r2SCAN predicts that the (110) surface of L10 PdZn [P4/mmm] has a surface energy per unit area of 1.50 J/m^2.

r2SCAN predicts that a (0001)-oriented Pt9Ag17Sn surface [R3m] has a surface energy per unit area of 0.97 J/m^2.

r²SCAN+rVV10 gives the (11-20) surface of CaCoOS [P63mc] a surface energy per unit area of 1.10 J/m^2.

r2SCAN predicts that a (114)-oriented LiY4Zn3 surface [I4/mmm] has a surface energy per unit area of 1.10 J/m^2.

PBEsol gives a (201)-oriented Hf3Ge2 surface [P4/mbm] a surface energy per unit area of 2.02 J/m^2.

r2SCAN predicts that a (01-12)-oriented α-Al2O3 surface [R-3c] has a surface energy per unit area of 1.94 J/m^2. Experimentally, Al2O3 (R-3c) has a mean surface energy of 1 J/m² (from equilibrium with liquid nickel, sessile drop).

r2SCAN gives the (110) surface of Ga2Te3 [Cc] (remark: may be polar) a surface energy per unit area of 0.41 J/m^2.

r²SCAN+rVV10 predicts that the (110) surface of LiGaS2 [Pna21] (remark: may be polar) has a surface energy per unit area of 0.73 J/m^2.

r2SCAN gives the (111) surface of Ba5(BO3)3(CN) [C2221] (remark: may be polar) a surface energy per unit area of 0.73 J/m^2.

r2SCAN gives a (114)-oriented PbMg8Hg16Cd7S32 surface [I-42m] a surface energy per unit area of 0.33 J/m^2.

r²SCAN+rVV10 predicts that a (11-23)-oriented alpha-Hg surface (remark: perhaps lowered by a distortion) has a surface energy per unit area of 0.53 J/m^2.

r2SCAN gives the (10-12) surface of KAl(SO4)2 [P-3m1] (remark: perhaps lowered by a distortion) a surface energy per unit area of 0.35 J/m^2.

r²SCAN+rVV10 gives a (001)-oriented TlPb2Se3 surface [Immm] a surface energy per unit area of 0.46 J/m^2.

r2SCAN gives the (10-10) surface of Co2Ga3 [P-3m1] a surface energy per unit area of 1.43 J/m^2.

r2SCAN gives a (102)-oriented La20Ag3AuS32 surface [I-4] a surface energy per unit area of 0.64 J/m^2.

r2SCAN gives a (110)-oriented Be2SnSiP4 surface [I-4] a surface energy per unit area of 1.08 J/m^2.